DFT results

Ag7Sn [Fm-3m, No. 225], +1.5% biaxial strain in the (111) plane
functional: GFN1-xTB (tight binding)
elastic strain energy: 4.548 meV/atom
mean biaxial stress (tension positive): 2.521 GPa

CsKPdGe2 [P-6m2], +2% biaxial strain in the (10-10) plane, other dimensions held
functional: r²SCAN
elastic strain energy: 8.461 meV/atom
mean biaxial stress (tension positive): 1.509 GPa

NaBaSF [P4/nmm, No. 129], +2.4% uniaxial strain along [001]
functional: r²SCAN
elastic strain energy: 1.762 meV/atom
uniaxial stress (tension positive): 1.072 GPa

hexagonal InGaO3, -0.75% uniaxial strain along [11-20]
functional: GGA-PBEsol
elastic strain energy: 0.368 meV/atom
uniaxial stress (tension positive): -1.368 GPa

iridium pernitride (IrN2) [P2_1/c, No. 14], -2.4% biaxial strain in the (010) plane
functional: GGA-PBEsol
elastic strain energy: 32.88 meV/atom
mean biaxial stress (tension positive): -25.54 GPa

CsTiO6Cl [P312, No. 149], -2.4% biaxial strain in the (0001) plane
functional: DFT-LDA
elastic strain energy: 14.65 meV/atom
mean biaxial stress (tension positive): -6.499 GPa

NaLuS2 [R-3m], +3% biaxial strain in the (0001) plane, other dimensions held
functional: OFR2
elastic strain energy: 16.26 meV/atom
mean biaxial stress (tension positive): 4.076 GPa

AgCuHgGeSe4 [I-4], +1% biaxial strain in the (100) plane, other dimensions held
functional: DFT-LDA
elastic strain energy: 2.029 meV/atom
mean biaxial stress (tension positive): 1.312 GPa

β-vanadium(V) oxide, -1.2% uniaxial strain along [100]
functional: rVV10
elastic strain energy: 0.819 meV/atom
uniaxial stress (tension positive): -1.909 GPa

L12 FePd3 [Pm-3m], +1.5% biaxial strain in the (110) plane
functional: MEAM (force field)
elastic strain energy: 4.683 meV/atom
mean biaxial stress (tension positive): 3.491 GPa

Ga7N2P2As3 [R3m, No. 160], +1.5% biaxial strain in the (0001) plane
functional: GGA-PBEsol
elastic strain energy: 4.398 meV/atom
mean biaxial stress (tension positive): 2.443 GPa

zinc aluminum selenide (ZnAl2Se4) [P-42m, No. 111], -0.75% uniaxial strain along [110]
functional: SevenNet-l3i5 (machine-learned potential)
elastic strain energy: 0.310 meV/atom
uniaxial stress (tension positive): -0.537 GPa

SrAl2C2 [P-3m1, No. 164], +1.6% biaxial strain in the (0001) plane
functional: DFT-LDA
elastic strain energy: 6.534 meV/atom
mean biaxial stress (tension positive): 4.716 GPa

thortveitite-type indium germanate, +1.5% biaxial strain in the (001) plane, other dimensions held
functional: PET-OMAD-S (machine-learned potential)
elastic strain energy: 5.472 meV/atom
mean biaxial stress (tension positive): 4.332 GPa

Li2ClI [I-42d], +3% biaxial strain in the (001) plane
functional: r²SCAN
elastic strain energy: 2.507 meV/atom
mean biaxial stress (tension positive): 0.481 GPa

Sn7C [P-43m, No. 215], +3% shear strain between [001] and [110]
functional: PET-MAD-S 1.6 (machine-learned potential)
elastic strain energy: 2.290 meV/atom
σ_shear: 0.801 GPa

CaGeO3 perovskite [Pnma], -0.5% uniaxial strain along [001]
functional: GGA-PBEsol
elastic strain energy: 0.200 meV/atom
uniaxial stress (tension positive): -1.228 GPa

rhombohedral LN [R3c, No. 161], +1% biaxial strain in the (0001) plane
functional: PET-OMat-S (machine-learned potential)
elastic strain energy: 1.389 meV/atom
mean biaxial stress (tension positive): 1.959 GPa

wurtzite CdS [P63mc], +2% uniaxial strain along [0001]
functional: r²SCAN
elastic strain energy: 2.064 meV/atom
uniaxial stress (tension positive): 1.332 GPa

rock-salt SnTe [Fm-3m], +3% uniaxial strain along [110], other dimensions held
functional: r²SCAN
elastic strain energy: 7.135 meV/atom
uniaxial stress (tension positive): 2.285 GPa

Ga2AlN3 [P3m1, No. 156], +1% uniaxial strain along [0001]
functional: vdW-DF3-opt1
elastic strain energy: 1.255 meV/atom
uniaxial stress (tension positive): 3.708 GPa

B8 barium monoxide, -1% biaxial strain in the (11-20) plane
functional: MACE-MPA-0 (machine-learned potential)
elastic strain energy: 1.632 meV/atom
mean biaxial stress (tension positive): -1.210 GPa

Hg2Zn4S3Se3 [P3m1, No. 156], +1% uniaxial strain along [0001]
functional: vdW-DF3-opt2
elastic strain energy: 0.515 meV/atom
uniaxial stress (tension positive): 0.867 GPa

Al2PSb [P3m1], +3% uniaxial strain along [11-20]
functional: TM
elastic strain energy: 6.127 meV/atom
uniaxial stress (tension positive): 2.657 GPa

InAlPAs [R3m, No. 160], -0.5% biaxial strain in the (0001) plane
functional: GFN1-xTB (tight binding)
elastic strain energy: 0.462 meV/atom
mean biaxial stress (tension positive): -0.608 GPa

In6As5N [P31m, No. 157], +1% biaxial strain in the (10-10) plane
functional: r2SCAN+D4
elastic strain energy: 1.853 meV/atom
mean biaxial stress (tension positive): 1.202 GPa

VPd3 [Pm-3m, No. 221], +2.25% uniaxial strain along [111]
functional: PET-OMat-S (machine-learned potential)
remark: not the ground state
elastic strain energy: 6.101 meV/atom
uniaxial stress (tension positive): 5.749 GPa

Mg2STe [R3m, No. 160], +3% shear strain between [1-100] and [0001]
functional: r²SCAN
elastic strain energy: 1.032 meV/atom
σ_shear: 0.398 GPa

Na2LiTaS4 [P-42m, No. 111], -2% uniaxial strain along [100]
functional: PET-OMat-S+D3(BJ) (machine-learned potential)
elastic strain energy: 1.167 meV/atom
uniaxial stress (tension positive): -0.567 GPa

YPdP [P63/mmc], +3% biaxial strain in the (0001) plane
functional: r²SCAN
elastic strain energy: 25.25 meV/atom
mean biaxial stress (tension positive): 7.192 GPa

zinc-blende SiGe [F-43m, No. 216], +1% biaxial strain in the (111) plane
functional: r²SCAN
elastic strain energy: 2.585 meV/atom
mean biaxial stress (tension positive): 2.018 GPa

CaWO4 [I41/a], +2% uniaxial strain along [001]
functional: MACE-MPA-0 (machine-learned potential)
elastic strain energy: 1.474 meV/atom
uniaxial stress (tension positive): 1.747 GPa